| formula | symmetry | system | method | remark | result |
|---|---|---|---|---|---|
| Rh$_{2}$CuGa | Fm-3m, No. 225 | pair: Cu Ga | PET-MAD, in a cluster expansion on structures that the potential relaxed and DFT didn't | - | order–disorder transition temperature from an MLIP-based cluster expansion 1288 K; temperature at which the structure becomes fully disordered in a cluster expansion trained on machine-learning potential energies 1350 K; antisite fraction at 1000 K from an MLIP-based cluster expansion 4.8 %; ordering energy from an MLIP-based cluster expansion 39 meV atom⁻¹ |
| Bi2SnTe4 | R-3m | pair: Bi Sn | PET-MAD, in a cluster expansion on structures that the potential relaxed and DFT didn't | - | order–disorder transition temperature from an MLIP-based cluster expansion 374 K; temperature at which the structure becomes fully disordered in a cluster expansion trained on machine-learning potential energies 1392 K; antisite fraction at 1000 K from an MLIP-based cluster expansion 56.5 %; ordering energy from an MLIP-based cluster expansion 10 meV atom⁻¹ |
| monoclinic Ca<sub>2</sub>O<sub>6</sub>ReTi | No. 14 | pair: Re Ti | PET-OMATPES, in a cluster expansion on structures that the potential relaxed and DFT didn't | - | order–disorder transition temperature from an MLIP-based cluster expansion 1357 K; temperature at which the structure becomes fully disordered in a cluster expansion trained on machine-learning potential energies 1383 K; antisite fraction at 1000 K from an MLIP-based cluster expansion 4.4 %; ordering energy from an MLIP-based cluster expansion 16 meV atom⁻¹ |
| Ta$_{4}$FeP | I422, No. 97 | pair: Fe P | PET-OMATPES, in a cluster expansion on structures that the potential relaxed and DFT didn't | - | order–disorder transition temperature from an MLIP-based cluster expansion 1537 K; temperature at which the structure becomes fully disordered in a cluster expansion trained on machine-learning potential energies 1722 K; antisite fraction at 1000 K from an MLIP-based cluster expansion 0.3 %; ordering energy from an MLIP-based cluster expansion 63 meV atom⁻¹ |
| GeAsTe | R3m, No. 160 | pair: As Ge | PET-MAD, in a cluster expansion on structures that the potential relaxed and DFT didn't | - | order–disorder transition temperature from an MLIP-based cluster expansion 2148 K; antisite fraction at 1000 K from an MLIP-based cluster expansion 5.5 %; ordering energy from an MLIP-based cluster expansion 90 meV atom⁻¹ |
| Y$_{2}$AlSi$_{2}$ | Immm, No. 71 | pair: Al Si | PET-MAD, in a cluster expansion on structures that the potential relaxed and DFT didn't | or higher | order–disorder transition temperature from an MLIP-based cluster expansion 4000 K; temperature at which the structure becomes fully disordered in a cluster expansion trained on machine-learning potential energies 4000 K |